Calculated properties

We ran r2SCAN+rVV10 on a Ga atom (bonded to 3 C, and to Ge of the surface) of intact adsorbed GaMe3 on Ge(100)-p(2×2) (clean, buckled dimers) (coverage 0.78 per nm²) (remark: at best metastable, as a reacted form is lower) and found that its shortest Ga–C bond length is 1.97 angstrom, its longest Ga-C bond distance is 1.99 angstrom, its gallium–germanium bond distance to the surface is 2.67 angstrom and its vertical position with respect to the top non-H surface atom prior to adsorption is 2.1 angstrom.